DFT results

Pb₂FeSbO₆ (space group Fm3̄m, cubic) was studied in LAK (remark: not the ground state), where its largest on-site spin moment equals 4.170 μB.